DFT results

Formula, System, Theory, Remark, Result
interstitial hydrogen near the interface between SiO2 and Si(111), "site in a-SiO2 at 0.1 Å from interface no. 1, coordinated by 2 Si in the +1 state and by 1 Si in the -1 state", DFT-HSE06, one site in one model; a metastable level; this method missed its lab check; includes rebonding, "vertical (Franck–Condon) transition level from charge state 0 to -1, above E_V of Si 1.24 eV; reorganization energy in the final charge state, q = 0 → -1 0.53 eV; vertical (Franck–Condon) transition level from charge state -1 to 0, above E_V of Si 0.23 eV; reorganization energy in the final charge state, q = -1 → 0 0.48 eV; total mass-weighted displacement, 0/-1 2.7 amu^½ Å"
Si vacancy near the Si4O5N2/Si(001) interface, "3.4 Å into Si from interface 1, 4-fold Si-coordinated site", DFT-HSE06, one site in one model; one charge is only metastable; a nearby site is lower; a lower state of another sort isn't counted; this method missed its lab check, "vertical (Franck–Condon) transition level from charge state +2 to +1, above E_V of Si 0.03 eV; reorganization energy in the final charge state, q = +2 → +1 0.17 eV; total mass-weighted displacement, +2/+1 2.7 amu^½ Å"
interstitial hydrogen near the interface between Al2O3 and Si(001), "0.1 Å into the Si from interface 1, the upper (001) face of Si against Al2O3, bonded to 1 O at charge +1, bonded to 1 Si at charge -1", DFT-HSE06, one site in one model; this method missed its lab check; includes rebonding, "vertical (Franck–Condon) transition level from charge state 0 to -1, above E_V of Si 1.35 eV; reorganization energy in the final charge state, q = 0 → -1 0.71 eV; total mass-weighted displacement, 0/-1 7.1 amu^½ Å"
Si vacancy near the interface in a HfO2/SiO2/Si(110) stack, "at a depth of 6.5 Å in the Si from interface 1, between its upper (110) surface and SiO2, site bound to 4 Si", DFT-HSE06, one site in one model; one charge is only metastable; a nearby site is lower; a lower state of another sort isn't counted; this method missed its lab check, "vertical (Franck–Condon) transition level from charge state +2 to +1, above E_V of Si -0.07 eV; reorganization energy in the final charge state, q = +2 → +1 0.13 eV; vertical (Franck–Condon) transition level from charge state +1 to +2, above E_V of Si -0.38 eV; reorganization energy in the final charge state, q = +1 → +2 0.18 eV; total mass-weighted displacement, +2/+1 2.1 amu^½ Å"
Si vacancy near the Si2N2O/Si(001) interface, "9.0 Å into Si from interface 2, 4-fold Si-coordinated site", DFT-HSE06, one site in one model; one charge is only metastable; a nearby site is lower; a lower state of another sort isn't counted; this method missed its lab check, "vertical (Franck–Condon) transition level from charge state +2 to +1, above E_V of Si 0.07 eV; reorganization energy in the final charge state, q = +2 → +1 0.11 eV; vertical (Franck–Condon) transition level from charge state +1 to +2, above E_V of Si -0.18 eV; reorganization energy in the final charge state, q = +1 → +2 0.13 eV; total mass-weighted displacement, +2/+1 1.9 amu^½ Å"
interstitial hydrogen near the interface between Si3N4 and Si(111), "0.6 Å inside a-Si3N4 from interface 1, coordinated by 1 N (q = +1) or 1 Si (q = -1)", DFT-HSE06, one site in one model; a metastable level; its rebonding leaves an atom further out short of a bond; this method missed its lab check; includes rebonding, "vertical (Franck–Condon) transition level from charge state 0 to -1, above E_V of Si 0.77 eV; reorganization energy in the final charge state, q = 0 → -1 0.52 eV; total mass-weighted displacement, 0/-1 5.6 amu^½ Å"